formula & case & functional & remark & Arrhenius activation energy E_a,des for desorption of the intact molecule, T = 250 °C [eV] & log10 of the frequency factor for molecular desorption in s⁻¹ at 250 °C & lg(k_des/s⁻¹), molecular desorption, T = 150 °C & lg(k_des/s⁻¹), molecular desorption, T = 250 °C & lg(k_des/s⁻¹), molecular desorption, T = 350 °C & lg(k_des/s⁻¹), molecular desorption, T = 450 °C \\
\hline
Mo(110) with a (2×1) overlayer of 0.5 ML O in threefold hollow sites & RuO4 adsorbed, surface cell area 1.12 nm² & transition-state theory on r2SCAN+rVV10 & not checked against measurements; includes a rearrangement of the surface; the adsorbed molecule has a nearly broken bond & 7.10 & 17.6 & -66.9 & -50.7 & -39.8 & -31.9 \\